First-principles data

| Crystal | Case | Functional | Remark | Length of the new N-Zn bond in the product [Å] |
|---|---|---|---|---|
| fluorinated wz-ZnO(10-10), 11.9 F nm⁻² | ligand transfer F* + Si(CH3)3(NMe2) → NMe2* + SiF(CH3)3, which hands NMe2 to a top Zn atom (originally bonded to 4 F and 1 O), in-plane supercell area: 1.34 nm2 | r2SCAN+rVV10 | the surface is metastable, as it has a lower form | 1.99 |